With r2SCAN, we obtain for diffusion of Ge along the (11-21)[1-100] symmetric tilt GB in hcp Ru (remark: this method missed its lab check) a segregation energy from its most stable site in bulk Ru (negative if bound) of -0.71 eV.